Calculated properties

[DFT-r2SCAN] a-GaZnO (Ga:Zn = 1:5), O atom (bonded to 1 Ga and 3 Zn; to 1 Ga and 2 Zn without the defect; 3.48 Å from the defect) at interstitial H (charge +1; as a hydroxyl; nearest metals Zn at 2.4 Å, Zn at 2.5 Å, Zn at 2.6 Å, Zn at 2.6 Å and Ga at 2.8 Å) (remark: such values missed their lab check; a learned potential made the glass): NQCC C_Q for ¹⁷O = -1.60 MHz, quadrupolar asymmetry parameter η_Q = 0.81
[DFT-HSE06] InAlP2 (P-4m2), W on In's site: ZPL for capture of a valence-band hole (initial charge state 0) = 1.33 eV, Franck-Condon shift d_FC for capture of a hole by a center of charge 0 = 0.22 eV, mean phonon energy ħω for hole capture at q = 0 = 36 meV, Huang–Rhys factor (lower bound) for hole capture in the 0 charge state = 6.2, classical activation energy for non-radiative capture of a hole by the defect with charge 0 = 1.37 eV, luminescence band maximum for radiative capture of a hole by the defect with charge 0 = 1.10 eV
[harmonic transition-state theory on optB88-vdW//rev-vdW-DF2] Si3H8* → SiH3SiH2* + SiH3* on NbSi2(10-12) with Si termination and a CH3O precoverage of 7.8 per nm², surface cell area 1.53 nm² (remark: the same calculation in rev-vdW-DF2 missed its lab check on clean surfaces' barriers; the surface itself rearranges; an adsorbed state may be short-lived; it may split as it lands; only an estimate, as no saddle converged): log10(k_f/s⁻¹) at 200 °C = -13.2, log10(k_f/s⁻¹) at 300 °C = -8.5, log10(k_f/s⁻¹) at 400 °C = -5.2
[PBEsol ΔSCF on r²SCAN+rVV10 geometries] TiN(111) slab capped by a complete layer of NH in place of the next N plane, C atom (in C9H21O3Ti; bonded to 3 H and C; one of 6 alike) of the adsorbed product of the step N-H* + Ti(OiPr)4 → N-Ti(OiPr)3* + iPrOH, adsorbed at an areal density of 1.08/nm² (remark: not checked against measurements; an idealized termination; the product may have lower forms; the hole is probably overscreened in this small cell): core-level C 1s binding-energy shift (relative to C bonded to 3 H and C in gaseous Ti(OiPr)4, after adding the adsorbate-free surface's work function) = -1.47 eV
[DFT-r2SCAN] monoclinic zirconium dioxide, Si-Ga pair (Si_Zr–Ga_Zr), charge -1, C1 symmetry, local vibrational mode: the highest of 3: fraction of the mode's kinetic energy localized on the defect's Si atom = 0.35, fractional contribution to the kinetic energy of the mode from one oxygen atom located 1.66 Å from the defect silicon = 0.33, fractional contribution to the kinetic energy of the mode from one oxygen atom located 1.65 Å from the defect silicon = 0.24
[RPBE] S diffusion along the Σ5 (001) twist grain boundary in fcc Rh (remark: the same calculation in r2SCAN missed its lab check): E_m of the S–vacancy complex on Rh sites, ∥ [310] = 0.82 eV, E_m of the S–vacancy complex on Rh sites, ∥ [-130] = 0.85 eV, E_m^[310] (S interstitial/interstitialcy) = 0.89 eV, E_m^[-130] (S interstitial/interstitialcy) = 0.87 eV
[HISS] HZO (HfZrO4) (Pc), C at the O position (C_O), at an O site coordinated by 2 Hf and 2 Zr (mean distance 2.19 Å), magnetic moment 0 μB in charge state +2 and 1 μB in charge state +1, metastable configuration in charge state +1 (remark: it has rearranged away from the named sites; one charge is never the lowest (negative U); such values missed their lab check): vertical PL energy, conduction band electron captured by the defect at q = +2 = 0.31 eV, vertical optical ionization energy, electron to the conduction band, initial charge state +1 = 2.60 eV
[r²SCAN+rVV10] zinc blende cadmium telluride (F-43m), As at the Cd position (As_Cd): unpaired electron count at charge +1 = 0.0, unpaired electron count at charge 0 = 1
[DFT-r2SCAN] a-InGaZnO (In:Ga:Zn = 4:2:3), O atom (bonded to 3 In; 3.14 Å from the defect) at an O vacancy with one H 3.7 Å away (charge -1; as H on metal; the missing O was bonded to 1 In, 1 Ga and 2 Zn; the metals nearest to the vacant site are Zn at 1.6 Å, In at 2.0 Å, In at 2.2 Å, Zn at 2.3 Å and Ga at 3.0 Å) (remark: such values missed their lab check; a learned potential made the glass; it may ionize in a larger cell; metals trap two of the electrons, and in HSE06 such forms are almost never as stable as charge +1): NQCC C_Q for ¹⁷O = 5.81 MHz, quadrupolar asymmetry parameter η_Q = 0.21
[r²SCAN with a full core hole] a-InGaO (In:Ga = 1:2), mean spectrum of 8 random O atoms, no defects, quench #7, broadening = 1 eV, energy calibrated to expt. ZnO peak (remark: such values missed their lab check; a learned potential made the glass): oxygen K-edge XAS onset (0.25 Mb cross-section threshold) = 532.45 eV, O K-edge XAS intensity-weighted average energy (IWAE, 528–548 eV) = 538.74 eV, 1st peak energy in O K-XANES (of 2 peaks) = 534.4 eV, O K-edge XAS peak position (peak 2 of 2) = 538.0 eV
[BEEF-vdW on rev-vdW-DF2 geometries] clean h-La2O3(0001) surface, ordered monolayer of the alcohol C4H10O (R-OH → RO* + H*, R = butyl, H* on a surface anion), areal density 4.99 nm⁻², 2-molecule supercell (remark: this kind of calculation missed its lab check; such changes were mostly too negative; includes a rearrangement of the surface): surface-dipole contribution to the work function change on coating (vacuum-level step, no band bending) = -0.78 eV
[r²SCAN+rVV10] adsorbate-free cubic-phase TaN(100) with structural distortion, C atom (bonded to H, C and N, and to Ta of the surface; one of 2 alike) of intact adsorbed pyrrole, adsorbed at an areal density of 0.65/nm² (remark: the thin slab distorts; the surface is metastable, as it has a lower form): bond distance R(C–H) = 1.10 Å, bond length d(C-C) = 1.48 Å, bond distance R(C–N) = 1.55 Å, r(C_ads–Ta_surf) = 2.29 Å, height relative to the topmost heavy atom of the surface before adsorption = 1.5 Å